Simulation summary

Crystal	Case	Theory	Remark	Hirshfeld moment of Al [μB]	Net spin moment [μB]
Al adatom on freestanding pristine 1H-MoS2 monolayer, biaxially stretched by 6%	where it lands	r2SCAN+rVV10	the spin state depends on the k-mesh	0.01	1
one Al atom on a free-standing octahedral (1T) HfSe2 monolayer missing one Se atom from its upper face	at the transition state for passing through	r2SCAN+rVV10	the spin state depends on the k-mesh	0.25	3